Computed values

compound  space group  theory  remark  magnetic moment per atom [μB per atom]
K2EuSiSe5  P21/c  PBE+D3  in its own antiferromagnetic order  0.00